Computed values

1. a single Re adatom on Au(100): r2SCAN+rVV10 (remark: this method missed its lab check on metal adatoms; one such structure, met by chance) adsorption energy referenced to the free atom, for the incorporated or reconstructed state -4.541 eV
2. single Ir adatom at a close-packed step on the Ag(100) surface: r2SCAN+rVV10 (remark: this method missed its lab check on metal adatoms; one such structure, met by chance) adsorption energy referenced to the free atom, for the incorporated or reconstructed state -5.152 eV
3. single Rh adatom at an A step (with a square microfacet) of Pd(111): PBEsol (remark: the same calculation in r2SCAN+rVV10 missed its lab check on metal adatoms; one such structure, met by chance) adsorption energy referenced to the free atom, for the incorporated or reconstructed state -5.727 eV
4. isolated Co adatom on Al(111) with 25% Pd in the top layer: r2SCAN+rVV10 (remark: this method missed its lab check on metal adatoms; functionals disagree on its spin; the added element's arrangement is assumed; one such structure, met by chance) adsorption energy referenced to the free atom, for the incorporated or reconstructed state -4.596 eV